First-principles data

Interstitial B in IrN2 (P21/c) was studied in r²SCAN (remark: may include the filling of a band, with the framework broken), where its binding energy of one added B atom equals -2.58 eV.

Within r²SCAN, orthorhombic Cu₂BaS₂ (Pnma, no. 62) is found to have a density of 5.67 g/cm³, an energy above competing phases of 9 meV/atom and a cohesive energy of 4.27 eV/atom.

triclinic Ga₄Cu₃AgSe₈ (P1, no. 1) was studied in r2SCAN+rVV10, where its net magnetic moment equals 0.0 μB per atom.

kesterite ZnAg₂SiS₄ was studied in r²SCAN, where its shear modulus equals 19 GPa and its Young's modulus equals 52 GPa.

tetragonal BeCd₄Te₅ (I4̄, no. 82) was studied in r²SCAN, where its density equals 5.65 g/cm³, its energy above competing phases equals 14 meV/atom and its cohesive energy equals 2.48 eV/atom.

Within r²SCAN, tetragonal IrFe₄ (I4/m, no. 87) is found to have a density of 11.10 g/cm³, an energy above competing phases of 5 meV/atom, a cohesive energy of 5.28 eV/atom and a states at Fermi level of 0.43 per eV per atom.

Within r²SCAN, tetragonal AlZn₇La₂ (P4̄m2, no. 115) is found to have a density of 6.49 g/cm³, an energy above competing phases of 4 meV/atom, a cohesive energy of 2.57 eV/atom and a states at Fermi level of 0.56 per eV per atom.

Within r2SCAN+rVV10, the (101̄4) face of rhombohedral ordered Hf₀.₅Ti₀.₅N (R3̄m, no. 166) is found to have a surface energy of 1.9 J/m².